DFT results

cubic manganese rhodium oxide MnRh₂O₄ in Fd3̄m (calculated at 300 K) was studied in r2SCAN+U, where its frequency at which the normalised accumulated lattice thermal conductivity for 100 nm crystallites reaches 50% equals 124 cm⁻¹ and its frequency at which the normalised accumulated lattice thermal conductivity for 100 nm crystallites reaches 90% equals 251 cm⁻¹.
monoclinic Al₂(Se₂O₅)(SeO₃)₂ in Pc (calculated at 600 K) was studied in DFT-r2SCAN, where its frequency at which the normalised accumulated lattice thermal conductivity for 100 nm crystallites reaches 50% equals 49 cm⁻¹ and its frequency at which the normalised accumulated lattice thermal conductivity for 100 nm crystallites reaches 90% equals 262 cm⁻¹.
Within DFT-r2SCAN, Pr2Zr2O7 in Fd-3m (at 300 K) is found to have a frequency at which the normalised accumulated lattice thermal conductivity for 100 nm crystallites reaches 50% of 59 cm⁻¹ and a frequency at which the normalised accumulated lattice thermal conductivity for 100 nm crystallites reaches 90% of 276 cm⁻¹.
monoclinic lanthanum oxysulfate in C2/c (calculated at 300 K) was studied in DFT-r2SCAN, where its frequency at which the normalised accumulated lattice thermal conductivity for 100 nm crystallites reaches 50% equals 83 cm⁻¹ and its frequency at which the normalised accumulated lattice thermal conductivity for 100 nm crystallites reaches 90% equals 364 cm⁻¹.
CuMn2GeS4 in I-42m (at 300 K) was studied in DFT-r2SCAN, where its frequency at which the normalised accumulated lattice thermal conductivity for 100 nm crystallites reaches 50% equals 54 cm⁻¹ and its frequency at which the normalised accumulated lattice thermal conductivity for 100 nm crystallites reaches 90% equals 122 cm⁻¹.
orthorhombic Sr₂Mn₂O₄Se in Pnma (calculated at 300 K) was studied in DFT-r2SCAN, where its frequency at which the normalised accumulated lattice thermal conductivity for 100 nm crystallites reaches 50% equals 61 cm⁻¹ and its frequency at which the normalised accumulated lattice thermal conductivity for 100 nm crystallites reaches 90% equals 426 cm⁻¹.
monoclinic barium strontium rhodium oxide BaSrRhO₃ in C2/m (calculated at 300 K) was studied in DFT-r2SCAN, where its frequency at which the normalised accumulated lattice thermal conductivity for 100 nm crystallites reaches 50% equals 78 cm⁻¹ and its frequency at which the normalised accumulated lattice thermal conductivity for 100 nm crystallites reaches 90% equals 234 cm⁻¹.
CuMnInSe3 in Cm (at 300 K) was studied in r2SCAN+rVV10, where its frequency at which the normalised accumulated lattice thermal conductivity for 100 nm crystallites reaches 50% equals 40 cm⁻¹ and its frequency at which the normalised accumulated lattice thermal conductivity for 100 nm crystallites reaches 90% equals 88 cm⁻¹.
trigonal bismuth zirconium tantalum oxide BiZrTaO₆ in P3̄1c (calculated at 300 K) was studied in DFT-r2SCAN, where its frequency at which the normalised accumulated lattice thermal conductivity for 100 nm crystallites reaches 50% equals 138 cm⁻¹ and its frequency at which the normalised accumulated lattice thermal conductivity for 100 nm crystallites reaches 90% equals 415 cm⁻¹.
Within r2SCAN+rVV10, cubic strontium calcium gold arsenide SrCaAuAs in F4̄3m (calculated at 300 K) is found to have a frequency at which the normalised accumulated lattice thermal conductivity for 100 nm crystallites reaches 50% of 96 cm⁻¹ and a frequency at which the normalised accumulated lattice thermal conductivity for 100 nm crystallites reaches 90% of 162 cm⁻¹.
triclinic zinc indium chromium oxide ZnIn₂CrO₆ in P1 (calculated at 300 K) was studied in r2SCAN+U, where its frequency at which the normalised accumulated lattice thermal conductivity for 100 nm crystallites reaches 50% equals 74 cm⁻¹ and its frequency at which the normalised accumulated lattice thermal conductivity for 100 nm crystallites reaches 90% equals 182 cm⁻¹.
KLuP2O7 in P21/c (at 300 K) was studied in DFT-r2SCAN, where its frequency at which the normalised accumulated lattice thermal conductivity for 100 nm crystallites reaches 50% equals 46 cm⁻¹ and its frequency at which the normalised accumulated lattice thermal conductivity for 100 nm crystallites reaches 90% equals 383 cm⁻¹.
Within DFT-r2SCAN, triclinic copper tin fluoride CuSnF₆ in P1̄ (calculated at 300 K) is found to have a frequency at which the normalised accumulated lattice thermal conductivity for 100 nm crystallites reaches 50% of 64 cm⁻¹ and a frequency at which the normalised accumulated lattice thermal conductivity for 100 nm crystallites reaches 90% of 218 cm⁻¹.
Within DFT-r2SCAN, orthorhombic MgB₂C₂ in Cmce (calculated at 600 K) is found to have a frequency at which the normalised accumulated lattice thermal conductivity for 100 nm crystallites reaches 50% of 558 cm⁻¹ and a frequency at which the normalised accumulated lattice thermal conductivity for 100 nm crystallites reaches 90% of 920 cm⁻¹.
YTiSi2O7 in C2 (at 300 K) was studied in r2SCAN+U, where its frequency at which the normalised accumulated lattice thermal conductivity for 100 nm crystallites reaches 50% equals 96 cm⁻¹ and its frequency at which the normalised accumulated lattice thermal conductivity for 100 nm crystallites reaches 90% equals 306 cm⁻¹.
tetragonal cadmium beryllium telluride CdBeTe₂ in I4̄2d (calculated at 300 K) was studied in r2SCAN+rVV10, where its frequency at which the normalised accumulated lattice thermal conductivity for 100 nm crystallites reaches 50% equals 45 cm⁻¹ and its frequency at which the normalised accumulated lattice thermal conductivity for 100 nm crystallites reaches 90% equals 127 cm⁻¹.